At the DFT-PBEsol level, the (110) facet of tetragonal CoCuAl (I4mm, #107) (8.0 Å thick film) shows a surface formation energy of 2.05 J/m^2.
At the DFT-PBEsol level, the (0001) surface of Mo3TlSe3 (P63/m) (8.9 Å film) shows a surface formation energy of 1.06 J/m^2.
At the DFT (LDA) level, the (110) facet of α-CuInSe2 (6.2 Å thick film) (remark: doubtful: it includes the strain energy of another functional's geometry) shows a surface formation energy of 0.48 J/m^2.
According to PBE+D3(BJ), the (100) surface of SnGeO4 (P-421m) (9.3 Å film) (remark: doubtful: it includes the strain energy of another functional's geometry) has a surface formation energy of 1.24 J/m^2.
At the Buckingham (force field) level, the (001) facet of rutile TiO2 (11.7 Å thick film) shows a surface formation energy of 2.40 J/m^2. Experimentally, TiO2 (rutile, P42/mnm) has a mean surface energy of 2.2 J/m² (anhydrous surface).
At the PET-OMat-S (machine-learned potential) level, the (111) facet of cubic HfRh3 (Pm-3m, #221) (6.7 Å thick film) shows a surface formation energy of 1.99 J/m^2.
At the DFT-r2SCAN level, the (11-20) facet of trigonal TiSiC2 (P3m1, #156) (4.8 Å thick film) shows a surface formation energy of 2.31 J/m^2.
According to DFT (LDA), the (110) facet of β-Y2Si2O7 (C2/m, #12) (10.7 Å thick film) (remark: doubtful: it includes the strain energy of another functional's geometry) has a surface formation energy of 1.36 J/m^2.
According to PET-OMat-S (machine-learned potential), the (11-20) surface of CdZnTe2 (R3m) (4.5 Å film) has a surface formation energy of 0.15 J/m^2.
According to TPSS, the (110) surface of zinc-blende AlP (F-43m) (7.8 Å film) (remark: doubtful: it includes the strain energy of another functional's geometry) has a surface formation energy of 0.91 J/m^2.
According to DFT-PBEsol, the (11-20) facet of rhombohedral HfSiC2 (R3m, #160) (9.9 Å thick film) (remark: doubtful: it includes the strain energy of another functional's geometry) has a surface formation energy of 1.58 J/m^2.
At the DFT-PBEsol level, the (110) facet of half-Heusler TaFeSb (F-43m, #216) (10.4 Å thick film) shows a surface formation energy of 2.33 J/m^2.
According to DFT (LDA), the (111) facet of cubic Au (Fm-3m, #225) (7.2 Å thick film) (remark: doubtful: it includes the strain energy of another functional's geometry) has a surface formation energy of 1.24 J/m^2. Measurements on Au (Fm-3m) find a mean surface energy of 1.4 J/m² (solid-vapor).
According to WC, the (10-10) facet of rhombohedral CoNi (R-3m, #166) (5.6 Å thick film) (remark: doubtful: it includes the strain energy of another functional's geometry) has a surface formation energy of 2.77 J/m^2.
According to DFT (LDA), the (0001) surface of Mn3Ir (P63/mmc) (5.9 Å film) (remark: doubtful) has a surface formation energy of 3.40 J/m^2.
At the DFT-PBE level, the (010) facet of monoclinic HfZrO4 (P21/m, #11) (7.1 Å thick film) (remark: doubtful: it includes the strain energy of another functional's geometry) shows a surface formation energy of 0.93 J/m^2.
At the DFT-PBEsol level, the (10-10) facet of wurtzite BN (6.6 Å thick film) (remark: doubtful: it includes the strain energy of another functional's geometry) shows a surface formation energy of 1.20 J/m^2.
According to DFT-PBEsol, the (100) facet of AuCd-type MoPt (4.5 Å thick film) (remark: doubtful: it includes the strain energy of another functional's geometry) has a surface formation energy of 2.72 J/m^2.
According to DFT-PBEsol, the (010) facet of orthorhombic Na2Te (Pnma, #62) (9.6 Å thick film) (remark: doubtful: it includes the strain energy of another functional's geometry) has a surface formation energy of 0.32 J/m^2.
At the PET-OMAD-S (machine-learned potential) level, the (001) surface of ZrTi4N5 (I4/m) (8.7 Å film) shows a surface formation energy of 1.29 J/m^2.
According to DFT-PBE, the (11-20) surface of PbSb2O6 (P-31m) (8.1 Å film) has a surface formation energy of 0.91 J/m^2.
At the DFT-r2SCAN level, the (010) surface of Ag2CuAl2 (Immm) (7.8 Å film) (remark: doubtful: it includes the strain energy of another functional's geometry) shows a surface formation energy of 1.21 J/m^2.
At the PET-OMAD-S (machine-learned potential) level, the (100) facet of orthorhombic WGeSi (Cmmm, #65) (7.0 Å thick film) shows a surface formation energy of 1.94 J/m^2.
At the AM05 level, the (010) facet of monoclinic PdNiGeSi (P21/m, #11) (5.2 Å thick film) (remark: doubtful: it includes the strain energy of another functional's geometry) shows a surface formation energy of 1.52 J/m^2.
At the MACE-MPA-0 (machine-learned potential) level, the (001) surface of SnGe2O6 (C2/c) (5.3 Å film) shows a surface formation energy of 1.10 J/m^2.
According to DFT (LDA), the (11-20) facet of rhombohedral CrZnTe2 (R-3m, #166) (7.9 Å thick film) (remark: not the ground state; doubtful: it includes the strain energy of another functional's geometry) has a surface formation energy of 0.70 J/m^2.
At the DFT-PBE level, the (101) facet of tetragonal CoNiSi4 (P4/mmm, #123) (6.2 Å thick film) (remark: doubtful: it includes the strain energy of another functional's geometry) shows a surface formation energy of 1.28 J/m^2.
At the DFT-PBEsol level, the (110) surface of Cr2In (I4/mmm) (4.3 Å film) shows a surface formation energy of 1.55 J/m^2.
According to DFT-PBEsol, the (11-20) surface of HfMoN2 (P-6m2) (7.4 Å film) has a surface formation energy of 1.76 J/m^2.
At the DFT-r2SCAN level, the (001) facet of MnP-type RhGe (6.5 Å thick film) (remark: doubtful: it includes the strain energy of another functional's geometry) shows a surface formation energy of 1.68 J/m^2.
At the DFT-r2SCAN level, the (0001) facet of rhombohedral GaInO3 (R-3, #148) (4.7 Å thick film) shows a surface formation energy of 1.42 J/m^2.
At the SevenNet-0 (machine-learned potential) level, the (11-20) facet of rhombohedral Sr2OS (R-3m, #166) (3.9 Å thick film) shows a surface formation energy of 0.50 J/m^2.